Calculated properties

Task: estimate the r2SCAN+rVV10 result for a-Si0.4Al0.31Hf0.29O1.85 (remark: a learned potential made the glass).
Answer: minimum thermal conductivity at 300 K (Cahill-Pohl model) 1.0 W m-1 K-1, high-temperature limit of the Cahill-Pohl minimum thermal conductivity 1.1 W m-1 K-1, longitudinal acoustic velocity 5.31 km/s and shear sound velocity 2.92 km/s

Task: estimate the r2SCAN+rVV10 result for amorphous Al84Si16 oxide (remark: a learned potential made the glass; this method failed its lab check; its conductivities tend to be low).
Answer: thermal conductivity (Allen-Feldman, 300 K) 1.36 W m-1 K-1 and 300 K thermal diffusivity 0.584 mm²/s